## Hf$_{4}$NiP (P4/mcc), (101) surface plane, outermost layer 2 Hf, subsurface NiP
DFT (r2SCAN) results
work function Φ: 3.6 eV

## FGaO$_{4}$S (P$\bar{1}$), (011) surface plane, outermost layer O, subsurface S
DFT (r2SCAN) results
γ$_{surf}$: 0.5 J/m^2

## SrRhPdBi2 (P21/m, no. 11), (100) face, top layer Bi, then SrPdBi
r2SCAN+rVV10 results
work function Φ: 3.9 eV

## BrH$_{2}$Pu (R$\bar{3}$m)
r2SCAN+rVV10 results
electron affinity of the monolayer: 4.69 eV
single-layer thickness (outermost atoms, center to center): 7.24 angstrom
single-layer strain on separation from the parent crystal: 0.0 %
center-to-center distance between adjacent layers in the bulk: 10.37 angstrom
closest atomic contact between neighboring layers: 3.83 angstrom

## Sr2TeF2 (I4/mmm), Te on F's site, in the growth that favours it most
r2SCAN with HSE06 band edges results
E$_{f}$(q = +1, E$_{F}$ = E$_{VBM}$): 3.80 eV
E$_{f}$(q = 0, E$_{F}$ = E$_{VBM}$): 3.94 eV
E$_{f}$(q = -1, E$_{F}$ = E$_{VBM}$): 5.01 eV

## zinc-blende gallium(III) phosphide, O–Si complex (O$_{\mathrm{P}}$–Si$_{\mathrm{Ga}}$)
hybrid DFT (HSE06) results
remark: O_P–Si_Ga(-2) has rearranged away from the named sites
(0/2-) thermodynamic transition level above the valence band edge: 1.95 eV
(0/2-) thermodynamic transition level below the conduction band edge: 0.29 eV

## Ag$_{2}$GdIn (Fm$\bar{3}$m), (111) surface plane, outermost layer Gd, subsurface Ag and, on the other side, outermost layer Ag, subsurface In
DFT (r2SCAN) results
surface energy γ̄ (mean of top and bottom surfaces): 1.13 J/m^2
directionally averaged mean tensile surface stress f: 1.9 N/m

## FeO$_{8}$S$_{2}$ (C2/m), (11$\bar{2}$) surface plane, outermost layer O, subsurface O (out of SO), S (out of SO), O, O, O, O (out of SO), Fe, S (out of SO) and O
r2SCAN+rVV10 results
outward relaxation of surface O atoms relative to the slab center: -0.42 angstrom